Simulation summary

Task: estimate the DFT (r2SCAN) result for Ca2ZnAsP (Cmc21).
Answer: rms displacement at 298 K (Ca, a) 0.093 Å, rms displacement at 298 K (Ca, b) 0.102 Å, rms displacement at 298 K (Ca, c) 0.104 Å, rms displacement at 298 K (Zn, a) 0.088 Å, rms displacement at 298 K (Zn, b) 0.104 Å and rms displacement at 298 K (Zn, c) 0.112 Å

Q: What does r²SCAN+U give for CoNiSrF$_{6}$ (P$\bar{3}$1c, No. 163)?
A: The rms displacement at 298 K (Sr, c) is 0.083 Å, the rms displacement at 298 K (Sr, perpendicular to c) is 0.101 Å, the rms displacement at 298 K (Ni, c) is 0.103 Å, the rms displacement at 298 K (Ni, perpendicular to c) is 0.086 Å, the rms displacement at 298 K (Co, c) is 0.110 Å and the rms displacement at 298 K (Co, perpendicular to c) is 0.087 Å.

Q: What does DFT (r2SCAN) give for YF$_{3}$ (yttrium(III) fluoride) (Cmcm, No. 63)?
A: The rms displacement at 298 K (Y, a) is 0.061 Å, the rms displacement at 298 K (Y, b) is 0.076 Å, the rms displacement at 298 K (Y, c) is 0.065 Å, the rms displacement at 298 K (F, a) is 0.086 Å, the rms displacement at 298 K (F, b) is 0.088 Å and the rms displacement at 298 K (F, c) is 0.090 Å.

Task: estimate the r²SCAN+rVV10 result for ordered TlTe$_{0.5}$S$_{1.5}$ (Pnma, No. 62).
Answer: rms displacement at 298 K (Tl, a) 0.165 Å, rms displacement at 298 K (Tl, b) 0.158 Å, rms displacement at 298 K (Tl, c) 0.164 Å, rms displacement at 298 K (Te, a) 0.120 Å, rms displacement at 298 K (Te, b) 0.120 Å and rms displacement at 298 K (Te, c) 0.134 Å

Task: estimate the DFT (r2SCAN) result for K2PbCu(NO2)6 (Fmmm).
Answer: rms displacement at 298 K (O, a) 0.167 Å, rms displacement at 298 K (O, b) 0.163 Å and rms displacement at 298 K (O, c) 0.182 Å

Task: estimate the r²SCAN+rVV10 result for Ba$_{2}$OTe (Cmcm, No. 63).
Answer: rms displacement at 298 K (Ba, a) 0.109 Å, rms displacement at 298 K (Ba, b) 0.116 Å, rms displacement at 298 K (Ba, c) 0.136 Å, rms displacement at 298 K (O, a) 0.111 Å, rms displacement at 298 K (O, b) 0.114 Å and rms displacement at 298 K (O, c) 0.119 Å

Task: estimate the DFT (r2SCAN) result for Rh$_{2}$BaGe$_{2}$ (I4/mmm, No. 139).
Answer: rms displacement at 298 K (Ba, c) 0.096 Å, rms displacement at 298 K (Ba, perpendicular to c) 0.098 Å, rms displacement at 298 K (Rh, c) 0.099 Å, rms displacement at 298 K (Rh, perpendicular to c) 0.069 Å, rms displacement at 298 K (Ge, c) 0.098 Å and rms displacement at 298 K (Ge, perpendicular to c) 0.078 Å

Q: What does r²SCAN+U give for RuFeBa$_{4}$O$_{8}$ (Cmmm, No. 65)?
A: The rms displacement at 298 K (Ru, a) is 0.057 Å, the rms displacement at 298 K (Ru, b) is 0.062 Å, the rms displacement at 298 K (Ru, c) is 0.057 Å, the rms displacement at 298 K (O, a) is 0.089 Å, the rms displacement at 298 K (O, b) is 0.086 Å and the rms displacement at 298 K (O, c) is 0.089 Å.

Task: estimate the DFT (r2SCAN) result for ZrBiAgS$_{4}$ (Imma, No. 74).
Answer: rms displacement at 298 K (Ag, a) 0.145 Å, rms displacement at 298 K (Ag, b) 0.146 Å, rms displacement at 298 K (Ag, c) 0.131 Å, rms displacement at 298 K (Bi, a) 0.119 Å, rms displacement at 298 K (Bi, b) 0.106 Å and rms displacement at 298 K (Bi, c) 0.110 Å

Q: What does r²SCAN+rVV10 give for Al$_{2}$GaBiS$_{6}$ (C2/c, No. 15)?
A: The rms displacement at 298 K (Bi, a) is 0.191 Å, the rms displacement at 298 K (Bi, b) is 0.113 Å, the rms displacement at 298 K (Bi, c) is 0.110 Å, the rms displacement at 298 K (Ga, a) is 0.146 Å, the rms displacement at 298 K (Ga, b) is 0.113 Å and the rms displacement at 298 K (Ga, c) is 0.111 Å.

Q: What does r²SCAN+rVV10 give for C$_{2}$H$_{3}$K$_{2}$O$_{5}$P (P2$_{1}$/c, No. 14)?
A: The rms displacement at 298 K (K, a) is 0.143 Å, the rms displacement at 298 K (K, b) is 0.150 Å, the rms displacement at 298 K (K, c) is 0.124 Å, the rms displacement at 298 K (H, a) is 0.162 Å, the rms displacement at 298 K (H, b) is 0.173 Å and the rms displacement at 298 K (H, c) is 0.184 Å.

Task: estimate the r²SCAN+rVV10 result for ordered Mg$_{0.5}$Zn$_{0.5}$Te (R3m, No. 160).
Answer: rms displacement at 298 K (Mg, c) 0.132 Å, rms displacement at 298 K (Mg, perpendicular to c) 0.140 Å, rms displacement at 298 K (Zn, c) 0.135 Å, rms displacement at 298 K (Zn, perpendicular to c) 0.133 Å, rms displacement at 298 K (Te, c) 0.118 Å and rms displacement at 298 K (Te, perpendicular to c) 0.121 Å